Computed values

In the lab, unstrained AlAgSe2 (chalcopyrite, I-42d) shows a = 5.968, c = 10.77 Å (298 K) and a density of 5.07 g/cm³ (X-ray). Calculations on chalcopyrite AlAgSe<sub>2</sub> (+1% uniaxial strain along [001]) with DFT-r2SCAN yield a lattice constant a of 5.979 Å, a lattice constant c of 11.04 Å, a density of 4.928 g/cm³, a mean distance to the nearest neighbour of 2.465 Å, a shortest distance from Ag to its first shell of neighbours of 2.663 Å and a longest distance from Ag to its first shell of neighbours of 2.663 Å. With optPBE-vdW, we obtain for Al<sub>2</sub>Pd in P-62m, No. 189 a formation energy of -0.6 eV per atom. With DFT-PBEsol, we obtain for HfTe4 in P4/mcc (remark: without LO-TO splitting) a highest zone-center phonon frequency of 170 cm⁻¹. With DFT-r2SCAN, we obtain for Pb<sub>5</sub>Sn<sub>3</sub>O<sub>12</sub> in P1, No. 1 (+0.5% biaxial strain in the (001) plane) (remark: without LO-TO splitting) a highest zone-center phonon frequency of 621 cm⁻¹. With HISS, we obtain for Fe<sub>2</sub>LaSi<sub>2</sub> in I4/mmm, No. 139 a density of states within about 0.2 eV of the Fermi level of 0.248 states/eV per atom. With DFT-r2SCAN, we obtain for CuRu<sub>2</sub>Ti<sub>3</sub> in P4/mmm, No. 123 a resistivity times mean free path, ρλ (along c) of 16.75 10⁻¹⁶ Ω m². With DFT-r2SCAN, we obtain for stannite Cu2CdSiTe4 in I-42m (+1.5% biaxial strain in the (001) plane, other dimensions held) a lowest optical phonon at the zone centre (negative if imaginary) of 46.54 cm⁻¹. With vdW-DF-cx, we obtain for ordered In<sub>0.5</sub>Al<sub>0.5</sub>N in I-42d, No. 122 (-1% uniaxial strain along [001]) an energy relative to the unstrained cell of 0.433 meV/atom and a uniaxial stress, positive in tension of -1.039 GPa. Calculations on Cu<sub>3</sub>PSe<sub>4</sub> in P-43m, No. 215 (-0.5% biaxial strain in the (001) plane) with DFT-r2SCAN yield a lowest optical phonon at the zone centre (negative if imaginary) of 57.39 cm⁻¹. With optB88-vdW, we obtain for ZrSrSi<sub>2</sub>O<sub>7</sub> in C2, No. 5 (remark: doubtful: it includes the strain energy of another functional's geometry) a formation energy of -3.3 eV per atom. Calculations on CoMoVTi in Imm2, No. 44 with SevenNet-0 (machine-learned potential) yield a volume of 14 Å³ per atom. Calculations on BiHgOTe in C2, No. 5 with DFT-PBEsol yield a formation energy of -0.6 eV per atom.